| Formula | Space group | Theory | Result |
|---|---|---|---|
| intermetallic NiPt | Pm | DFT-r2SCAN | bare plasma frequency ω$_{pl}$ 5.09 eV; root-mean-square Fermi velocity 4.13 ×10⁵ m/s; figure of merit ρ$_{0λ}$ 10.0 ×10⁻¹⁶ Ω m²; minimum plasma frequency 4.14 eV; largest intraband plasma frequency 6.26 eV; figure of merit ρλ along the optimal transport axis 6.71 ×10⁻¹⁶ Ω m² |
| lithium rhodium phosphide (LiRhP) | P4/nmm | DFT-r2SCAN | position of the reflectivity dip 720 nm; dip reflectance 26 % |